Calculated properties

Formula & Symmetry & System & Method & Remark & Result \\
\hline
Cd$_{2}$SeTe(11$\bar{2}$0) & #160 & 6.7 Å thick film & GGA-PBE & - & electron affinity 3.90 eV \\
TiSnS4 & C2/m & - & rev-vdW-DF2 & - & density of states within about 0.4 eV of the Fermi level 0.239 states/eV per atom \\
SiO$_{2}$ (silica) & #182 & silicon-site germanium (Ge$_{Si}$), 1 out of 12 & PET-OMat-S (machine-learned potential) & - & substitution energy 3.75 eV \\
AuBr & P42/ncm & sheet, 1 layer & rev-vdW-DF2 & - & theoretical smallest direct gap 1.817 eV \\
SbBr$_{3}$ (antimony tribromide) & #12 & - & PBE0 & - & theoretical band gap 3.50 eV \\
β-silicon nitride & - & silicon-site aluminum (Al$_{Si}$), 1 out of 12 & GGA-PBE & doubtful & net spin moment of the cell 0.371 μB; largest spin moment on one atom 0.139 μB \\
MgZnO$_{2}$ & #156 & neutral oxygen-site vacancy (V$_{O}$) (next to 4 Mg), supercell of 32 atoms & GGA-PBE & - & mean outward shift of the defect site's first shell of neighbours 0.014 Å; largest shift of a host atom 0.021 Å \\
GeSi$_{3}$O$_{8}$ & #65 & neutral silicon-site vacancy (V$_{Si}$) (site 2 of 2), relative to the pure elements, supercell of 24 atoms & rSCAN & doubtful: it includes the strain energy of another functional's geometry & formation energy 14.99 eV \\
WHfO$_{4}$(100) & #31 & 9.1 Å thick film & r²SCAN & doubtful: it includes the strain energy of another functional's geometry & surface energy 1.13 J/m² \\
InGa$_{4}$AlN$_{6}$ & #156 & neutral gallium-site vacancy (V$_{Ga}$) (site 2 of 4), supercell of 36 atoms & GGA-PBE & - & mean outward shift of the defect site's first shell of neighbours 0.252 Å; largest shift of a host atom 0.264 Å \\
TaNbN$_{2}$(010) & #25 & 4.4 Å thick film & GGA-PBEsol & - & work function 4.03 eV \\
Hf3ZrSe8 & C2/m & neutral Hf vacancy (site 2 of 2), 24-atom cell & PBE+D3(BJ) & - & mean outward shift of the defect site's first shell of neighbours -0.045 Å; largest shift of a host atom 0.080 Å \\